Computed values

Calculations on scandium selenide (ScSe5) (Cmcm, orthorhombic) with r2SCAN yield a net magnetization of 0.0 μ_B/atom.
Calculations on cubic iridium (111) deposited on hexagonal scandium oxysulfide (0001) with r2SCAN+rVV10 yield a minimum distance across the interface d_min of 2.17 angstrom and an interface dipole of 1.22 eV.
Calculations on gallium nitride covered by amorphous Ti0.8Ta0.2O2.1 with r2SCAN (remark: a learned potential made the glass) yield a density ρ of the insulating film of 4.24 g/cm3 and a relative permittivity of the insulating film at optical frequencies of 4.57.
Calculations on CuBiOTe (P4/nmm, tetragonal) with r2SCAN+rVV10 yield a bulk elastic modulus of 81 GPa.
Calculations on Si2Se (Cmcm, orthorhombic) with r2SCAN+rVV10 yield a net magnetization of 0.0 μ_B/atom.
With r2SCAN+rVV10, we obtain for P63/mmc MoTe2(0001) on R-3m GeSb2Te4(0001) a work per unit area to separate the interface into two free surfaces of 0.273 J m⁻², a minimum distance across the interface d_min of 3.77 angstrom and an interface dipole of 0.000297 eV.
Calculations on the pyrochlore gadolinium titanate (100)/wolframite indium niobate (010) interface with r2SCAN+rVV10 with HSE06 band edges (remark: 4f levels left out) yield a band offset VBM(film) − VBM(substrate) of -0.792 eV and a band offset CBM(film) − CBM(substrate) of -1.17 eV.
Calculations on tetragonal Nb4O5 (100) deposited on zinc-blende beryllium telluride (110) with r2SCAN+rVV10 (remark: this method failed a lab check: work of separation) yield a work per unit area to separate the interface into two free surfaces of 1.79 J m⁻².
Calculations on ferroelectric orthorhombic zirconia (100) deposited on rhombohedral antimony telluride (0001) with r2SCAN+rVV10 yield a work per unit area to separate the interface into two free surfaces of 0.346 J m⁻², a minimum distance across the interface d_min of 3.08 angstrom and an interface dipole of 0.579 eV.
With r2SCAN+rVV10, we obtain for C2/c LaNbO4(010) on F-43m GaP(110) a work per unit area to separate the interface into two free surfaces of 0.560 J m⁻², a minimum distance across the interface d_min of 2.04 angstrom and an interface dipole of -1.21 eV.
Calculations on tetragonal NaMgAs (101) deposited on cubic silicon (110), lattice match 3 with r2SCAN+rVV10 yield a work per unit area to separate the interface into two free surfaces of 0.761 J m⁻², a minimum distance across the interface d_min of 2.36 angstrom and an interface dipole of -1.87 eV.
Calculations on the cubic zirconium oxysulfide (110)/cubic silicon (110) interface with r2SCAN+rVV10 with HSE06 band edges yield a band offset VBM(film) − VBM(substrate) of -2.11 eV and a band offset CBM(film) − CBM(substrate) of 0.258 eV.